First-principles data

beryllium-doped InP (F-43m) with a dopant concentration of 6.1×10²⁰ atoms/cm³ (3.12% of the indium replaced) (ordered doping with neutral centers, lattice parameters constrained to undoped r2SCAN+rVV10 values, excluding spin-orbit coupling) was studied in LAK on r²SCAN geometries (remark: not checked against measurements), where its rigid-band EV − EF of the undoped host at the same hole density equals 0.166 eV and its N(EF) of the undoped host with rigid bands at the same hole concentration equals 5.7e+21 per eV per cm³.
2H-phase WS2 (P63/mmc) with 1.56% P-for-S substitution (dopant concentration 5.7×10²⁰ cm⁻³) (bulk layered material, ordered neutral dopants, lattice constants fixed at pristine r2SCAN+rVV10 values, SOC neglected) was studied in TASK on r²SCAN+rVV10 geometries (remark: not checked against measurements), where its rigid-band EV − EF of the undoped host at the same hole density equals 0.371 eV and its N(EF) of the undoped host with rigid bands at the same hole concentration equals 2.5e+21 per eV per cm³.
Within TASK on r²SCAN geometries, Si3Ge in the P-4m2 structure with 1.04% substitution of Si by Al (3.8×10²⁰ cm⁻³) (ordered alloy, periodic array of neutral dopants, site beside 2 Si and 2 Ge, at the undoped r2SCAN lattice, site symmetry mm2, no spin-orbit coupling) (remark: not checked against measurements; another form is close in energy, and other methods may prefer it) is found to have a rigid-band EV − EF of the undoped host at the same hole density of 0.209 eV and a N(EF) of the undoped host with rigid bands at the same hole concentration of 3e+21 per eV per cm³.
bulk Ge (Fd-3m) containing B_Ge defects at a site fraction of 1.85% (8.1×10²⁰ cm⁻³) (periodically repeated neutral dopants, lattice constants fixed at the undoped r2SCAN values, no SOC, L-point conduction band edge) was studied in LAK on r²SCAN geometries (remark: not checked against measurements), where its VBM position above EF in the charged, jellium-compensated undoped cell with the same hole count equals 0.357 eV.
3C-SiC (F-43m) with B on 0.926% of the Si sites (4.5×10²⁰ cm⁻³) (periodic array of neutral dopants, at the undoped r2SCAN lattice, no spin-orbit coupling) was studied in r²SCAN (remark: not checked against measurements), where its energy difference between the valence band edge and the Fermi level (Ev − EF) equals 0.060 eV and its distance of the Fermi level below the bottom of the conduction band equals 1.749 eV.
Within r²SCAN, InP:Mg (F-43m, [Mg] = 1.2×10²¹ cm⁻³, 6.25% of the In sublattice) (ordered doping with neutral centers, lattice parameters constrained to undoped r2SCAN+rVV10 values, excluding spin-orbit coupling) (remark: not checked against measurements) is found to have an energy difference between the valence band edge and the Fermi level (Ev − EF) of 0.252 eV and a distance of the Fermi level below the bottom of the conduction band of 1.444 eV.
Ga-doped 3C-SiC (F-43m, 7.6×10²⁰ cm⁻³, 1.56% of Si sites substituted) (periodically repeated neutral dopants, lattice constants fixed at the undoped r2SCAN values, no SOC) was studied in LAK on r²SCAN geometries (remark: not checked against measurements), where its energy difference between the valence band edge and the Fermi level (Ev − EF) equals 0.091 eV and its distance of the Fermi level below the bottom of the conduction band equals 2.161 eV.
bulk Ge (Fd-3m) containing Ga_Ge defects at a site fraction of 0.463% (2.0×10²⁰ cm⁻³) (periodically repeated neutral dopants, lattice constants fixed at the undoped r2SCAN values, no SOC, L-point conduction band edge) was studied in TASK on r²SCAN geometries (remark: not checked against measurements), where its VBM position above EF in the charged, jellium-compensated undoped cell with the same hole count equals 0.169 eV.
Within HSE06 on r²SCAN geometries, the P6₃mc phase of GaN with 2.08% of its gallium atoms replaced by beryllium (9.2×10²⁰ cm⁻³) (periodically repeated neutral dopants, lattice constants fixed at the undoped r2SCAN values, no SOC) (remark: not checked against measurements) is found to have an energy difference between the valence band edge and the Fermi level (Ev − EF) of 0.142 eV and a distance of the Fermi level below the bottom of the conduction band of 3.285 eV.
Within r²SCAN, F-43m 3C-SiC with Ga impurities filling 3.7% of the Si sites (N_Ga = 1.8×10²¹ cm⁻³) (periodically repeated neutral dopants, lattice constants fixed at the undoped r2SCAN values, no SOC) (remark: not checked against measurements) is found to have a VBM position above EF in the charged, jellium-compensated undoped cell with the same hole count of 0.179 eV.
SiGe (F-43m) with B on 0.926% of the Ge sites (2.2×10²⁰ cm⁻³) (ordered alloy, periodic array of neutral dopants, at the undoped r2SCAN lattice, no spin-orbit coupling) was studied in LAK on r²SCAN geometries (remark: not checked against measurements), where its energy difference between the valence band edge and the Fermi level (Ev − EF) equals 0.132 eV and its distance of the Fermi level below the bottom of the conduction band equals 1.236 eV.
2H-phase MoSe2 (P63/mmc) with 3.12% Nb-for-Mo substitution (dopant concentration 5.0×10²⁰ cm⁻³) (bulk layered material, ordered neutral dopants, lattice constants fixed at pristine r2SCAN+rVV10 values, SOC neglected) was studied in TASK on r²SCAN+rVV10 geometries (remark: not checked against measurements; the sampled k-points may miss some valleys), where its energy difference between the valence band edge and the Fermi level (Ev − EF) equals 0.222 eV and its distance of the Fermi level below the bottom of the conduction band equals 1.408 eV.
Within TASK on r²SCAN geometries, germanium-doped GaAs (F-43m) with a dopant concentration of 6.9×10²⁰ atoms/cm³ (3.12% of the arsenic replaced) (periodically repeated neutral dopants, lattice constants fixed at the undoped r2SCAN values, no SOC) (remark: not checked against measurements) is found to have a rigid-band EV − EF of the undoped host at the same hole density of 0.236 eV and a N(EF) of the undoped host with rigid bands at the same hole concentration of 4.6e+21 per eV per cm³.
2H-phase MoSe2 (P63/mmc) with 1% As-for-Se substitution (dopant concentration 3.2×10²⁰ cm⁻³) (bulk layered material, ordered neutral dopants, lattice constants fixed at pristine r2SCAN+rVV10 values, SOC neglected) was studied in r²SCAN on r²SCAN+rVV10 geometries (remark: not checked against measurements), where its rigid-band EV − EF of the undoped host at the same hole density equals 0.180 eV and its N(EF) of the undoped host with rigid bands at the same hole concentration equals 2.7e+21 per eV per cm³.
InP (F-43m) with Ge on 3.12% of the P sites (6.1×10²⁰ cm⁻³) (periodic array of neutral dopants, at the undoped r2SCAN+rVV10 lattice, no spin-orbit coupling) was studied in TASK on r²SCAN geometries (remark: not checked against measurements), where its rigid-band EV − EF of the undoped host at the same hole density equals 0.183 eV and its N(EF) of the undoped host with rigid bands at the same hole concentration equals 5.1e+21 per eV per cm³.
beryllium-doped InAs (F-43m) with a dopant concentration of 2.8×10²⁰ atoms/cm³ (1.56% of the indium replaced) (ordered doping with neutral centers, lattice parameters constrained to undoped r2SCAN+rVV10 values, excluding spin-orbit coupling) was studied in r²SCAN (remark: not checked against measurements), where its rigid-band EV − EF of the undoped host at the same hole density equals 0.115 eV and its N(EF) of the undoped host with rigid bands at the same hole concentration equals 3.7e+21 per eV per cm³.